Calculated properties

MoIrPt2 (C2/m, no. 12), (001)-oriented surface, slab: large; RPBE; RPBE adsorption energy of H2O -0.15 eV; RPBE adsorption energy of NH3 -0.70 eV; difference in adsorption energies ΔΔE_ads(H2O − NH3) at the RPBE level 0.55 eV